Crystal, Space group, Case, Functional, e²qQ/h for ²⁵Mg [MHz], Quadrupole asymmetry parameter, Voronoi spin population of the atom [electrons], Spin-up minus spin-down s occupation in the atom's PAW sphere [electrons], p-orbital spin population in the atom's PAW sphere [electrons], d-orbital spin population in the atom's PAW sphere [electrons]
MgO, Fm-3m, "N on O's site next to N on O's site, charge +3, spin 1/2, about C2v symmetry, nucleus: Mg with 5 O at 1.97 to 2.13 Å and 1 N at 2.17 Å, 2.17 Å from the atom with the most spin, mean of 2 alike", DFT-HSE06, 1.49, 0.16, 0.021, 0.003, 0.004, 0.003